First-principles data

[PBEsol on r2SCAN geometries] Ti5Si3 (P63/mcm), Mg on Ti's site, the lowest of the inequivalent sites, rich limits set by the pure elements or spontaneous vacancies, ignoring other compounds (remark: not checked against measurements): heat of solution of bulk magnesium at the Ti-rich limit = 1.43 eV, heat of solution of bulk magnesium at the Si-rich limit = 0.09 eV
[r²SCAN] monoclinic zirconia, fluorine–yttrium complex (F_O–Y_Zr), defect charge 0, O site with CN = 3, host d(O–Zr) = 2.05–2.16 Å: QTAIM charge of a single O atom 5.1 Å away from the defect centre = -1.35 e